Within r²SCAN, VPS3 (C2/m) is found to have a volume of 20 Å³ per atom. Within r²SCAN, CoNiB (P4/mbm) is found to have a volume of 9 Å³ per atom. alpha-quartz-type iron(III) phosphate (P3121) was studied in r2SCAN+U, where its density equals 3.02 g/cm³ and its energy above competing phases equals 16 meV/atom. Measurements on FePO4 (P3121) find a density of 3.02 g/cm³ (α, trigonal). CsV2O5 (Pmmn) was studied in r²SCAN, where its net moment equals 0.1 μB per atom. Li4IrO5 (P-1) was studied in r²SCAN, where its largest atomic moment equals 1.06 μB, its magnetisation equals 0.00 T and its lead of parallel spins over the best other order equals -33 meV per magnetic atom. beryllium pyrophosphate (Be2P2O7) (C2) was studied in r2SCAN+rVV10, where its volume equals 12 Å³ per atom. Within r2SCAN+rVV10, Ca3Bi6Te2Cl8 (R-3m) is found to have a volume of 31 Å³ per atom. Rb2Co2O5 (Cccm) was studied in r2SCAN+U, where its computed band gap equals 1.8 eV.